First-principles data

According to hybrid DFT (HSE06), BeZnPb2As4 [Fmm2, orthorhombic] has a density of states within about 0.4 eV of the Fermi level of 0.056 states/eV per atom.
At the DFT-PBEsol level, Y2Ag4In3 [P-3m1, trigonal] shows a volume of 20.8 Å³ per atom.
At the DFT-PBEsol level, Ti2Ir2Co2ZnGa [P-4m2, tetragonal] shows a transverse speed of sound in a polycrystal of 2.143 km/s and an elastic Debye temperature of 306.1 K.
At the mBEEF level, C2P2O6S2 [C2/c, monoclinic] (at 6 GPa) shows a hole mass (harmonic mean over directions) of 1.021 m_e.
At the TM level, ordered Ga0.75Al0.25Te0.25Se0.75 [P3m1, trigonal] (at 3 GPa) shows a calculated smallest direct gap of 0.964 eV.
At the hybrid DFT (HSE06) level, La2GaAl2Sb [P-6m2, hexagonal] shows a density of states within about 0.2 eV of the Fermi level of 0.179 states/eV per atom.
According to DFT-PBEsol, CdGeBi2 [I-42d, tetragonal] has a volume of 34.2 Å³ per atom.
According to PBEsol+U, Li2CdSiSe3Te [Cm, monoclinic] has a volume of 24.9 Å³ per atom.
At the hybrid DFT (HSE06) level, ordered In0.875Al0.125Sb [Amm2, orthorhombic] (-2% uniaxial strain along [010]) shows a longest distance from In to its first shell of neighbours of 2.859 Å and a mean transverse strain of 0.518 %.
At the PET-OMat-S (machine-learned potential) level, Fe7Co5PdNi [P4mm, tetragonal] (remark: without LO-TO splitting) shows a highest zone-center phonon of 267 cm⁻¹.
At the DFT (r2SCAN) level, NbMo3CN3 [P3m1] shows a lattice constant a of 2.895 Å, a lattice constant c of 11.45 Å, a density of 8.688 g/cm³, a mean distance to the nearest neighbour of 2.164 Å, a shortest distance from Nb to its first shell of neighbours of 2.238 Å and a longest distance from Nb to its first shell of neighbours of 2.243 Å.
At the DFT-PBEsol level, KNaMnH6 [P42/mmc, tetragonal] shows a volume of 12.6 Å³ per atom.
At the OFR2 level, SrNi2GaAl [I-4m2, tetragonal] shows a density of states within about 0.2 eV of the Fermi level of 0.639 states/eV per atom.
At the AM05 level, Zr2Ni3Cu3 [R32, rhombohedral] shows a volume of 13.3 Å³ per atom.
At the DFT-PBEsol level, Ba2Ir3O8 [C2/m, monoclinic] (+2.4% biaxial strain in the (001) plane) shows a volume of 15.2 Å³ per atom.
At the hybrid DFT (HSE06) level, HfNbGaC [P-6m2, hexagonal] shows a bulk modulus of 173 GPa.
According to PBEsol+DMFT, CoNi2 [C2/m, monoclinic] (-3% uniaxial strain along [010], other dimensions held) has a largest lasting moment of a d shell in the paramagnet of 0.977 μB, a largest instantaneous moment of a d shell of 1.653 μB and a mass enhancement of the quasiparticles of 2.276.
According to DFT (r2SCAN), Nb7Mn [I4/mmm, tetragonal] (remark: without LO-TO splitting) has a highest zone-center phonon of 242 cm⁻¹.
At the mBEEF level, GdMnRuGe2 [I-4m2, tetragonal] (+3% biaxial strain in the (001) plane) shows a magnetic moment of 0.88 μB per atom.
At the DFT (r2SCAN) level, PbSnZn2Te4 [C2/m] shows a mean distance from the Pb site to its 6 nearest neighbours of 3.204 Å.
According to PBEsol+DMFT, VGe2 (vanadium digermanide) [P6222, hexagonal] has a largest lasting moment of a d shell in the paramagnet of 0.308 μB, a largest instantaneous moment of a d shell of 1.910 μB and a mass enhancement of the quasiparticles of 1.306.
At the DFT (LDA) level, Al2P4N3As3 [Amm2, orthorhombic] (remark: doubtful) shows a density of states within about 0.4 eV of the Fermi level of 0.256 states/eV per atom.
According to PET-MAD-S 1.6+D3(BJ) (machine-learned potential), CaPbF6 (calcium hexafluoroplumbate) [R-3, rhombohedral] (remark: doubtful: the cell is unstable against strain in DFT) has an elastic constant C11 of 84.78 GPa, an elastic constant C12 of 53.91 GPa, an elastic constant C13 of 29.26 GPa, an elastic constant C33 of 140.9 GPa and an elastic constant C44 of -3.20 GPa.
At the PBEsol+DMFT level, YCr2Si2 [I4/mmm, tetragonal] shows a largest lasting moment of a d shell in the paramagnet of 1.323 μB, a largest instantaneous moment of a d shell of 2.383 μB and a mass enhancement of the quasiparticles of 2.552.